## layered hexagonal (held flat) GaN with B on 6.25% of the cation sites, stress-free, one quasi-random Ga45B3N48 cell
DFT (LDA) results
remark: not checked against measurements
lattice constant a: 3.208 Å
lattice constant c: 4.849 Å

## Si₂₇C₁₈O₄₅H₅₄ model of organosilicate glass (SiCOH) with a methyl-to-silicon ratio of 2:3, reaction Si-O + HF → Si-F + H-O of one molecule with one Si-O bond, a single typical 1.63 Å bond between the attacked Si (bound to 3 O, 1 C) and the leaving O (bound to 2 Si, bond angle 148°)
transition-state theory on r²SCAN+rVV10 results
remark: not checked against measurements; the glass is a bond-switching model; may be several orders of magnitude too high; the highest of 2 saddles; no tunnelling or back reaction
log10 of the rate constant in s⁻¹ (once the molecule is beside the bond, 25 °C): 2.3
log10 of the rate per bond in s⁻¹ (in equilibrium with the gas at 1 bar, 25 °C): -9.7

## interstitial hydrogen in amorphous indium gallium zinc oxide (In:Ga:Zn = 2:3:1), 174-atom supercell, sample 1, E_F at the CBM, referenced to ½H₂
DFT-r2SCAN results
remark: a learned potential made the glass; the activation energy is too high, to judge by measurements
lowest formation energy plus long-range migration barrier (charge +1): 0.33 eV

## C14 Be₂Re
RPBE + Boltzmann transport results
remark: the same calculation in r2SCAN missed its lab check
phonon-limited resistivity at 673 K (along a): 47.2 μΩ cm
phonon-limited resistivity at 673 K (along c): 32.4 μΩ cm
phonon-limited resistivity at 673 K (averaged over directions): 41.0 μΩ cm

## bare Ir(111), C atom (in C14H17Ru; bonded to 3 C and Ru; one of 2 alike) of the adsorbed product of the step Ru(EtCp)2 → C14H17Ru* + H* (Ru(EtCp)2 dissociates at a C-H bond of an ethyl's CH3), coverage 0.98 per nm²
r²SCAN ΔSCF on r²SCAN+rVV10 geometries results
remark: its lab check passed, but had no case like this; the product may have lower forms
core-level C 1s binding energy (from the Fermi level, calibrated to one measured line): 284.47 eV

## GaN (zinc blende, compensating vacancies: 4.17% of cation sites, 4.17% of N sites), Ga₄₆N₄₆ supercell, zero stress
HSE06 on r²SCAN+rVV10 geometries results
remark: this method missed its lab check
calculated band gap (counting any defect levels): 1.31 eV

## a-InGaO (In:Ga = 1:5), In atom (bonded to 5 O at 2.07 to 2.37 Å), melt-quench model no. 1, without defects
DFT-r2SCAN results
remark: such values missed their lab check, which had only other elements; a learned potential made the glass
quadrupole coupling C_Q of ¹¹⁵In: 395 MHz
field-gradient asymmetry η: 0.21

## decomposition of surface-bound SiH₂OH to SiHOH* and H* on Ru/Si-terminated CsCl-type RuSi (110)
rev-vdW-DF2 results
Si-H distance in the transition state (breaking bond): 3.53 Å
magnitude of the transition state's imaginary frequency (rigid slab): 459 cm-1
net Bader charge on the adsorbate in the transition state: 0.20 e
zero-point correction to the forward barrier: -0.09 eV

## H-passivated Si(100)-2×1 with each dimer atom bonded to one H, reaction AsH3 → AsH2* + H* (opening one of the surface's Si-Si bonds), surface cell area 1.18 nm², p = 10 Pa
transition-state theory on HSE06-D3(BJ)//r²SCAN+rVV10 results
remark: r2SCAN+rVV10 missed its lab check on sticking probabilities
log10 of the net rate per site in s⁻¹, ignoring competing reactions (150 °C): -15.7
log10 of the net rate per site in s⁻¹, ignoring competing reactions (250 °C): -12.4
log10 of the net rate per site in s⁻¹, ignoring competing reactions (350 °C): -10.2
log10 of the net rate per site in s⁻¹, ignoring competing reactions (450 °C): -8.6

## hexagonal ruthenium metal (P6₃/mmc, #194), isolated 0.64 nm thick (0001) slab, 3 atomic layers thick, [11̄00] transport direction, T = 300 K
PBEsol on rescaled r²SCAN geometries results
remark: not checked against measurements
ballistic conductance per width: 13.3 G₀/nm
ballistic conductance per cross-sectional area: 1.62 ×10¹⁵ S/m²
ratio to the bulk's ballistic conductance per area: 1.14
ratio to the bulk's conductivity (at the same constant relaxation time): 0.974

## the gas-phase dissociative electron attachment e⁻ + Te(SiMe3)F → Te(SiMe3) + F⁻
CCSD(T)//ωB97X-D3(BJ) results
remark: not checked against measurements
thermochemical threshold energy at 0 K: 0.10 eV

## a-InGaZnO₄ (low density, 5.24 g/cc), O atom (neighbours Ga at 1.79 Å (which has 4 O), In at 2.10 Å (5 O), In at 2.21 Å (5 O); 2.0 Å from the defect) at an O vacancy holding one H (charge -1; as H on metal; the missing O was bonded to 1 In, 1 Ga and 1 Zn; nearest metals Ga at 1.8 Å, Zn at 2.1 Å, In at 2.3 Å, Zn at 2.9 Å and Zn at 3.2 Å)
DFT-r2SCAN results
remark: such values missed their lab check; a learned potential made the glass; it may ionize in a larger cell; metals trap two of the electrons, and in HSE06 such forms are almost never as stable as charge +1
quadrupole coupling C_Q of ¹⁷O: 5.47 MHz
field-gradient asymmetry η: 0.64